DFT results

Mg2CoZn2Cu (space group C2/m) / r²SCAN / Zn–neighbour distance averaged over the 6 closest atoms: 2.471 angstrom / Cu–neighbour distance averaged over the 6 closest atoms: 2.493 angstrom
ordered AgAuSe₀.₇₅S₀.₂₅ (space group Cm) / HSE / formation energy per atom: -0.14 eV per atom
AlGa₃BN₅ (space group R3m) / r²SCAN / mass per unit volume: 5.192 g/cm^3 / nearest-neighbor distance averaged over all atoms: 1.814 angstrom / lattice parameter a: 3.062 angstrom / unit cell dimension c: 37.47 angstrom / average distance from the N site to the atoms in its nearest-neighbour shell: 1.875 angstrom
RuOsBaO₆ (space group P312) / GGA-PBEsol (remark: doubtful) / density of states within about 0.2 eV of the Fermi energy: 0.387 states/eV per atom / G_Hill: 33.16 GPa / Young's modulus E in the Hill approximation: 89.34 GPa / elastic tensor component C11: 198.8 GPa / elastic tensor component C12: 127.5 GPa / elastic tensor component C13: 61.46 GPa